{"compound": "ordered Mg₀.₇₅Cd₀.₂₅Te", "space_group": "P4̄3m", "system": "interstitial chlorine (Clᵢ), ordered alloy", "method": "DD-RSH-CAM", "remark": "a lower state may be missing; spin-orbit coupling matters here, and is left out; a charge may not be stable; the guest may have taken a host atom's site; this method missed its lab check", "(+2/+1) double donor level above the valence band [eV]": 0.10, "(+2/+1) double donor level below the conduction band [eV]": 3.25}
{"compound": "Si-terminated HfSi(210) (lattice constants b < c < a) with adsorbed SiHI₃", "method": "r2SCAN+rVV10//rev-vdW-DF2", "remark": "the same calculation in rev-vdW-DF2 missed its lab check on binding energies; an adsorbate has partly split; some starts fell apart, so it may be short-lived", "free energy of adsorption with harmonic vibrational contributions at 200 °C and 10 Pa [eV]": -1.18, "free energy of adsorption with harmonic vibrational contributions at 300 °C and 10 Pa [eV]": -0.91, "free energy of adsorption with harmonic vibrational contributions at 400 °C and 10 Pa [eV]": -0.65}
{"compound": "ordered Hf₀.₅Zr₀.₅O₂", "space_group": "Pc", "system": "lanthanum-lanthanum pair (LaZr–LaZr), polar orthorhombic phase, Hf and Zr in alternate (001) planes, charge -1, spin 1/2, about C1 symmetry, nucleus: La with 8 O at 2.30 to 2.85 Å, part of the defect, 2.3 Å from the atom with the most spin", "method": "r2SCAN on HSE06 geometries", "remark": "this charge is never the stable one; the isotropic part lacks core polarization", "¹³⁹La Fermi contact hyperfine coupling [MHz]": 118, "¹³⁹La dipolar hyperfine term A_dip (A∥ = A_iso + 2A_dip) [MHz]": 56.2}
{"compound": "the reaction Hf(NH2)Cp2Cl* → HfCp2(NH)Cl* + H* on Hf/N-terminated HfN(100)", "method": "harmonic transition-state theory on rev-vdW-DF2", "remark": "this method missed its lab check on barriers", "200 °C forward rate constant, log10(k/s⁻¹)": -1.5, "300 °C forward rate constant, log10(k/s⁻¹)": 1.1, "400 °C forward rate constant, log10(k/s⁻¹)": 2.8, "log10 of the reverse rate coefficient in s⁻¹ per surface site at 300 °C, for unit coverages of the reacting species": 0.2}
{"compound": "bare Rh(111) surface", "system": "band of the C-H stretch of CH3 bonded to two Rh (the lower in wavenumber of 2 such; one mode per cell) at the reacting site before the step Me* + H* → CH4 (earlier: CH4 dissociates at a bond to H), simulation cell of 1.0 nm²", "method": "rev-vdW-DF2", "remark": "not checked against measurements", "surface-normal component of the infrared intensity per cell [km/mol]": 1.9}
{"compound": "amorphous indium gallium zinc oxide with an atomic ratio of In:Ga:Zn = 1:2:1", "system": "O atom (bonded to 2 In and 1 Zn; 3.48 Å from the defect) at an O vacancy holding one H (charge -1; as H on metal; the missing O was bonded to 2 In and 1 Ga; nearest metals Zn at 1.6 Å, Ga at 1.7 Å, In at 2.3 Å, In at 2.5 Å and In at 3.7 Å)", "method": "r²SCAN", "remark": "such values missed their lab check; a learned potential made the glass; metals trap two of the electrons, and in HSE06 such forms are almost never as stable as charge +1", "C_Q(¹⁷O) [MHz]": -2.87, "EFG asymmetry parameter η": 0.88}
{"compound": "intermediate in the aqueous oxidation of the Si-Si bond of SiHF-Si on an edge of a ten-atom cage cut from silicon and capped with H, as on a (100) face (a cluster model of silicon) by H2O2 with HF", "system": "3 further explicit waters, etchant at 1 mol/L, its parts already together, multistep oxidation; at this point: adduct", "method": "ωB97M-V/SMD//B3LYP-D4", "Wiberg bond index of the Si–Si bond to the leaving group": 0.91, "central Si atomic charge (IAO) [e]": 0.81, "net atomic charge of the leaving Si from IAO population analysis [e]": -0.01, "Si–O Wiberg index for the newly created bond": 0.39}
{"compound": "amorphous indium gallium zinc oxide with an atomic ratio of In:Ga:Zn = 3:2:1", "system": "Ga atom (bonded to 5 O; 4.00 Å from the defect) at interstitial H (charge -1; as a hydroxyl; nearest metals Ga at 2.4 Å, In at 2.5 Å, In at 2.8 Å, In at 3.0 Å and In at 3.6 Å)", "method": "HSE06 on r2SCAN geometries", "remark": "such values missed their lab check; a learned potential made the glass; it may ionize in a larger cell; metals trap two of the electrons, and in HSE06 such forms are almost never as stable as charge +1", "gallium-71 quadrupolar coupling C_Q [MHz]": 24.1}
{"compound": "PbF₂(111) in the β phase", "system": "reaction PbCl* + F* + HCl(g) → PbCl2* + HF(g) at a top Pb atom (originally bonded to 7 F), cell area 1.35 nm²", "method": "RPBE//r2SCAN+rVV10", "remark": "not checked against measurements; may include a rearrangement of the surface", "reaction energy for uptake of the ligand [eV]": -0.26}
{"compound": "amorphous indium gallium zinc oxide with an atomic ratio of In:Ga:Zn = 4:1:1", "system": "Ga atom (bonded to 5 O; 3.79 Å from the defect) at an O vacancy with one H 3.5 Å away (charge -1; as H on metal; the missing O was bonded to 2 In and 1 Ga; the metals nearest to the vacant site are In at 1.7 Å, In at 1.8 Å, In at 2.1 Å, In at 3.0 Å and In at 3.6 Å)", "method": "LAK on r2SCAN geometries", "remark": "such values missed their lab check; a learned potential made the glass; it may ionize in a larger cell; metals trap two of the electrons, and in HSE06 such forms are almost never as stable as charge +1", "gallium-71 quadrupolar coupling C_Q [MHz]": -6.6}
{"compound": "individual V atom on the (111) surface of Ag", "method": "r2SCAN+rVV10", "shortest distance to an Ag atom at the most stable adsorption site [Å]": 2.71, "had at the global-minimum site (zero at the clean surface's outermost atom) [Å]": 2.07, "Bader charge at the most stable site [e]": 0.65, "adatom local spin magnetic moment, magnitude, by Hirshfeld analysis at the energetically most favourable site [Bohr magnetons]": 3.59, "ΔE(hcp − fcc) [eV]": 0.008}
{"compound": "HfO₂ in the polar orthorhombic Pca2_1 structure with Ca replacing 3.12% of the cations and O vacancies on 1.56% (compensating) and 3.12% (uncompensated) of the O sites", "system": "stress-free boundary conditions, one quasirandom Hf₃₁CaO₆₁ simulation cell, whole-cell polarization switching that swaps polar and spacer layers", "method": "r2SCAN+rVV10", "mean displacement of the anion sublattice relative to the cation sublattice [Å]": 0.546, "path-averaged dynamical charge of the anion [e]": -2.01}
{"compound": "a-Ta₂O₅ (4.7 OH/nm²)", "system": "N atom (bonded to 2 C and Si, and to Ta of the surface) of intact adsorbed SiMe3(NMe2), coverage 0.79 × 10¹⁴ cm⁻²", "method": "PBEsol ΔSCF on r2SCAN+rVV10 geometries", "remark": "its lab check passed, but had no case like this; one small patch, and a learned potential made the glass; the surface is metastable, as it has a lower form; at best metastable, as a reacted form is lower", "N 1s binding energy (referenced to the vacuum level of the adsorbate-free surface, calibrated to one measured line) [eV]": 403.52}
{"compound": "IrAl(110)/w-ZnO(0001)/IrAl(110) heterostructure under short-circuit boundary conditions", "system": "8-cation-layer film, IrAl (CsCl structure) strained to the film lattice, abrupt monodomain model, polarization pointing from the first layer to the last", "method": "r2SCAN+rVV10", "remark": "not checked against measurements; the electrode is strained by up to 6.5%; an electrode reconstructed", "layer-resolved density of states at EF for cation layer 1 [per eV per cation]": 0.028, "layer-resolved density of states at EF for cation layer 2 [per eV per cation]": 0.0020, "layer-resolved density of states at EF for cation layer 3 [per eV per cation]": 0.00042, "layer-resolved density of states at EF for cation layer 4 [per eV per cation]": 0.00020, "layer-resolved density of states at EF for cation layer 5 [per eV per cation]": 0.00015, "layer-resolved density of states at EF for cation layer 6 [per eV per cation]": 0.00045}
{"compound": "Ti(OH)₂F–OTi(OH)₃ + H₃O⁺(aq) (Ti–O acid hydrolysis, TiO₂ cluster model)", "system": "3 additional explicit water molecules, 1 M etchant, hydrolysis", "method": "r2SCAN-D4/SMD//B3LYP-D4", "remark": "this method missed its lab check; the change with temperature is unreliable; the metal has fewer neighbors than in many solids, so may react far more easily than its film; the metal may hold too few waters; ωB97M-V's barriers on metals are below measured ones; forms with a further bridge, which can be much lower, were left out", "log10 of the Eyring rate constant per bond (s⁻¹) at 80 °C and 1 M etchant": 4.7, "log10 of the Eyring rate constant per bond (s⁻¹) at 160 °C and 1 M etchant": 6.2}
{"compound": "low-cristobalite SiO₂(101) (single-silanol coverage: 4.9 nm⁻²)", "system": "band of the Si-O stretch of OH bonded to Si (mixed with the motion of the slab's own bonds; one mode per cell) at the reacting site after the step O-Hf(OMe)3* + H2S → O-Hf(OMe)2(SH)* + MeOH (earlier: Hf(OMe)4 monomer binds at O-H and loses OMe as MeOH), simulation cell of 1.6 nm²", "method": "rev-vdW-DF2", "remark": "such values missed their lab check in r2SCAN+rVV10; the product may have lower forms", "vibrational frequency in the harmonic approximation [cm^-1]": 910}
{"compound": "the gas-phase ligand exchange Nb(N(CH3)2)5 + Si2H6 → NbH(N(CH3)2)4 + CH3N(CH3)SiH2SiH3", "method": "transition-state theory with Eckart tunneling on PBE0-D3(BJ)//ωB97X-D3(BJ)", "remark": "not checked against measurements", "log10 of the high-pressure-limit rate constant (cm³ molecule⁻¹ s⁻¹) at 100 °C": -22.7, "log10 of the high-pressure-limit rate constant (cm³ molecule⁻¹ s⁻¹) at 200 °C": -21.4, "log10 of the high-pressure-limit rate constant (cm³ molecule⁻¹ s⁻¹) at 300 °C": -20.5, "log10 of the high-pressure-limit rate constant (cm³ molecule⁻¹ s⁻¹) at 400 °C": -19.8}
{"compound": "MFM capacitor at V = 0 (film: Pca21 Hf₀.₅Zr₀.₅O₂ (001), both electrodes: RuO₂ (100) with O termination)", "system": "8 cation planes thick, ordered alloy, rutile RuO2 strained to fit the film, abrupt single-domain model, polarization counted from cubic fluorite, with 1/2 O added and 1/2 H added for each outermost cation at its top interface", "method": "LDA on r2SCAN+rVV10 geometries", "remark": "not checked against measurements; an energy is sensitive to spin", "energy asymmetry between the polar states, E(Pup) − E(P_down) [J m⁻²]": -0.85}
{"compound": "3C-silicon carbide", "space_group": "F4̄3m", "system": "molybdenum substituting for silicon (MoSi), 3C polytype, charge 0, spin 1, about Td symmetry, nucleus: Si with 4 C at 1.88 to 1.89 Å, 6.17 Å from the atom with the most spin, mean of 12 alike", "method": "DD-PBE0 on HSE06 geometries", "∫(ρ↑ − ρ↓) dV over the atom's Voronoi cell [electrons]": 0.001}
{"compound": "RuSi (ruthenium monosilicide)", "space_group": "Pm3̄m", "system": "under equibiaxial tensile strain in the (100) plane, relaxed along the normal", "method": "r²SCAN", "true stress averaged over the two in-plane directions at ε_biax = 0.8% [GPa]": 4.72, "true stress averaged over the two in-plane directions at ε_biax = 2% [GPa]": 11.3, "true stress averaged over the two in-plane directions at ε_biax = 4% [GPa]": 20.8, "true stress averaged over the two in-plane directions at ε_biax = 6% [GPa]": 28.6}
{"compound": "CH3 adsorbed on Si-terminated CoSi2(111) precovered with 2.7 Me-amd per nm²", "system": "1.49 nm² cell, Me-amd: N,N'-dimethylacetamidinate", "method": "r2SCAN+rVV10//rev-vdW-DF2", "remark": "the same calculation in rev-vdW-DF2 missed its lab check on clean surfaces; the layer has a lower arrangement that the search missed; the clean surface's cell may differ in width", "adsorption energy difference from the bare surface (positive if weaker) [eV]": 0.10}
{"compound": "transition state of the gas-phase ligand exchange SiH2(CH3)(N(CH3)2) + AlH3 → SiH3N(CH3)2 + AlH2(CH3)", "system": "on the singlet potential energy surface", "method": "ωB97X-D3(BJ)", "Al···C separation in the nascent bond [Å]": 2.06, "MBO of the forming Al–C bond": 0.66}
{"compound": "layered hexagonal (held flat) AlN with Zn on 8.33% of the cation sites and Zr on 8.33% of the cation sites", "system": "clamped to the wurtzite phase's (0001) plane at 0% biaxial strain, one quasi-random Al40Zn4Zr4N48 cell", "method": "r2SCAN+rVV10", "remark": "the same calculation in HSE06 missed its lab check", "computed bandgap energy (counting any defect levels) [eV]": 2.18}
{"compound": "GaAs (gallium arsenide)", "space_group": "F4̄3m", "system": "Bi_As at the As core of the Frank partial bounding an intrinsic stacking fault, b = 1/3⟨111⟩, line direction ⟨110⟩, stacking fault on (111), lowest-energy core structure found, one defect per 16.0 Å of dislocation line", "method": "r²SCAN", "remark": "this method missed its lab check in Si; the clean core has a lower form, which was corrected for", "Eb to the dislocation (q = 0, Eb > 0 attractive) [eV]": 0.83}
{"compound": "N diffusion along the Σ11 (113)[1-10] symmetric tilt grain boundary in fcc Au", "method": "GGA-PBEsol", "remark": "the same calculation in r2SCAN missed its lab check", "energy penalty for substitutional occupancy by N relative to its most stable state there [eV]": 0.35, "relative energy of interstitial N, referenced to the most stable N state there [eV]": 0.00}
{"compound": "Si (silicon)", "system": "cobalt substitutional (CoSi)", "method": "r2SCAN with HSE06 band edges", "remark": "unreliable, as a larger cell changes the relaxation energy greatly; this method missed its lab check on levels", "Franck–Condon shift for electron capture at charge +1 [eV]": 0.16}
{"compound": "hydroxylated Al₂O₃(0001) of the α phase, with 15.3 bridging OH groups per nm²", "system": "reaction O-Ta(NtBu)(NEt2)2* + H2O → O-Ta(NtBu)(NEt2)(OH)* + HNEt2 (co-reactant's ligand exchange; following O-H* + Ta(NtBu)(NEt2)3 → O-Ta(NtBu)(NEt2)2* + HNEt2; the grafted Ta is bonded to one O and two OH of the surface), simulation cell of area 1.37 nm²", "method": "r2SCAN+rVV10", "vacuum-aligned highest occupied eigenvalue of the slab in the final state without any gas-phase product [eV]": -4.88, "slab LUMO energy relative to vacuum after the reaction step (any gaseous product removed) [eV]": -0.78, "change in slab dipole per cell along the outward normal from before to after the step, once any volatile product has left [e Å]": 0.31}
{"compound": "O₂* on CH₂CHCH₂-precovered Ru(0001), 2.9 CH₂CHCH₂ nm⁻²", "system": "A = 1.02 nm²", "method": "optB88-vdW//rev-vdW-DF2", "remark": "the same calculation in rev-vdW-DF2 missed its lab check on clean surfaces; an adsorbed state may be short-lived", "adsorption energy E_ads (negative = bound) [eV]": -2.45}
{"compound": "a-Si₃N₄ (NH₂ areal density = 4.3 nm⁻², NH areal density = 4.3 nm⁻²)", "system": "etch step (*N)2(*NH)Si(NH2) + HF(g) + NH3(g) → (*N)(*NH)SiF(NH2) + *NH + NH3(g) (HF breaking the Si-N back bond (to *N), with NH3 as the proton's relay), reaction site: Si, initial bonds to N: 1.71, 1.71, 1.81 and 1.85 Å, bond broken: 1.81 Å, cell area: 1.16 nm²", "method": "HSE06-D3(BJ)//r2SCAN+rVV10", "remark": "not checked against measurements; a proton is already shared or passed in the adsorbed state; one patch of a glass that a learned potential made; one site of one small amorphous model; the surface is metastable, as it has a lower form", "energy of co-adsorption of both molecules prior to reaction (exothermic negative) [eV]": -1.60}
{"compound": "gas-phase ligand exchange NbH3Cp2 + AlH3 → NbH4Cp + AlH2Cp", "method": "transition-state theory with Eckart tunneling on ωB97M-V//ωB97X-D3(BJ)", "remark": "not checked against measurements; in ωB97M-V at 300 °C it's limited by the products' separation, so only an upper bound", "log10 of the high-pressure-limit rate constant (cm³ molecule⁻¹ s⁻¹) at 100 °C": -36.6, "log10 of the high-pressure-limit rate constant (cm³ molecule⁻¹ s⁻¹) at 200 °C": -30.1, "log10 of the high-pressure-limit rate constant (cm³ molecule⁻¹ s⁻¹) at 300 °C": -25.7, "log10 of the high-pressure-limit rate constant (cm³ molecule⁻¹ s⁻¹) at 400 °C": -22.7}
{"compound": "ZrCl₄ + CH₃CH(CH₃)OH → Zr(CH₃CH(CH₃)O)Cl₃ + HCl (protonolysis, gas phase)", "method": "r2SCAN-D4//ωB97X-D3(BJ)", "remark": "the same calculation in ωB97M-V missed its lab check on transition metals' reaction enthalpies", "reaction enthalpy ΔHr (298 K) [kJ mol⁻¹]": -10.0}
{"compound": "H-covered InP(001)-2×2", "system": "neutral Se atom on P's site, 1.39 nm² periodic cell with one H atom on every dimer", "method": "HSE06-D3(BJ)//r2SCAN+rVV10", "remark": "r2SCAN+rVV10 missed its lab check", "subsurface segregation energy from the ninth to the third atomic plane (negative if favourable) [eV]": -0.28, "ΔE_seg, 9th → 5th atomic layer (< 0 if favourable) [eV]": -0.17, "energy change on moving the solute from the ninth to the seventh atomic layer (negative if favourable) [eV]": -0.11}